DFT results

Within RPBE//rev-vdW-DF2, RhCl(CO)2 on Cl-precovered Rh(211) (5.6 Cl/nm²) (periodic surface cell of 1.07 square nanometres) (remark: the same calculation in rev-vdW-DF2 missed its lab check on clean surfaces; the layer rearranges into a higher form than its reference, and a lower one may exist; an adsorbed state may be short-lived; it may split as it lands) is found to have a shift in adsorption energy vs. the clean surface (positive if weaker) of 1.68 eV.
Within PBEsol ΔSCF on r2SCAN geometries, a defect pair of a Be substitutional on In and an O substitutional on P in cubic indium monophosphide (No. 216) (charge 0, atom: O with 3 In at 2.18 Å, part of the defect) (remark: such values missed their lab check; one k-point can split like atoms by about 0.3 eV) is found to have an O 1s XPS chemical shift vs. O on the P site (q = +1) of -0.74 eV.
S migration by the interstitial mechanism in TiSi (Pnma) (in the slowest direction, along [001]) was studied in r2SCAN + harmonic transition-state theory (remark: not checked against measurements; most of the impurity would be trapped at vacancies, so a measured diffusivity would be lower), where its log10 diffusivity (m²/s, T = 100 °C) equals -36.3, its log10 diffusivity (m²/s, T = 400 °C) equals -22.8, its log10 diffusivity (m²/s, T = 800 °C) equals -16.6, its effective activation energy of diffusivity, −kB d(ln D)/d(1/T), at 400 °C equals 2.24 eV and its log₁₀[D₀/(m² s⁻¹)] at 400 °C equals -6.1.
Within RPBE on r2SCAN geometries, vacancy-assisted Sn migration in Pd2Si (dipalladium silicide) (No. 189) (Pd sublattice, paired with V_Pd, rich limits at the elemental references or the onset of spontaneous vacancy formation, other compounds not considered) (remark: the same calculation in r2SCAN missed its lab check; an upper bound; diffusion in real samples may be far faster) is found to have a diffusion activation energy at the equilibrium vacancy concentration under Pd-rich conditions of 2.33 eV and a diffusion activation energy at the equilibrium vacancy concentration under Si-rich conditions of 1.34 eV.
Within LAK on r2SCAN geometries, an O atom (bonded to 2 In and 1 Ga; 2.97 Å from the defect) at an O vacancy holding one H (charge -1; as H on metal; the missing O was bonded to 2 In and 2 Ga; nearest metals Ga at 1.8 Å, In at 2.4 Å, Ga at 2.5 Å, In at 3.1 Å and In at 3.3 Å) in amorphous mixed oxide of indium, gallium and zinc in the atomic proportions 2:3:1 (remark: such values missed their lab check; a learned potential made the glass; it may ionize in a larger cell; metals trap two of the electrons, and in HSE06 such forms are almost never as stable as charge +1) is found to have a ¹⁷O C_Q of 3.63 MHz.
An O atom (bonded to 2 In and 2 Zn; 3.35 Å from the defect) at an O vacancy (charge +2; the missing O was bonded to 2 In and 2 Zn; nearest metals Zn at 1.9 Å, In at 1.9 Å, Zn at 2.0 Å, In at 2.5 Å and Zn at 3.0 Å) in a-In-Zn-O (cation ratio In:Zn = 1:2) was studied in r2SCAN (remark: not checked against measurements; a learned potential made the glass; without the cell's charged background, about 0.2 eV higher per unit of positive charge; with the core hole its sign may differ), where its initial-state O 1s core-level shift (CLS) from the mean O binding energy in the defect-free film equals 0.11 eV and its change in the atom's initial-state O 1s binding energy on introducing the defect equals 0.08 eV.
Be (beryllium) (No. 194) (under uniaxial tension along [2-1-10], all other stress components relaxed) was studied in r2SCAN, where its elastic strain energy per atom under a tensile strain of 1% equals 0.8 meV/atom, its elastic strain energy per atom under a tensile strain of 2.5% equals 4.6 meV/atom, its elastic strain energy per atom under a tensile strain of 5% equals 17.1 meV/atom, its elastic strain energy per atom under a tensile strain of 7.5% equals 35.5 meV/atom, its elastic strain energy per atom under a tensile strain of 10% equals 58.2 meV/atom and its elastic strain energy per atom under a tensile strain of 12.5% equals 83.2 meV/atom.
Within r2SCAN+rVV10 on rev-vdW-DF2 geometries, an ordered monolayer of the alkyne C6H10 (R-C≡CH → RCC* + ½ H2, R = butyl) on unmodified RuAl (110) surface (areal density 3.19 nm⁻², 2-molecule supercell) (remark: not checked against measurements; r2SCAN+rVV10's magnetism here may be an artefact) is found to have a per-molecule reaction energy ΔEr (from the uncoated surface and gaseous reactant, ΔEr < 0 favorable) of -2.60 eV and a work function of the surface without the monolayer of 4.82 eV.